TiPd₂ [Immm]
functional: DFT (LDA)
cell volume per atom: 14.4 Å³/atom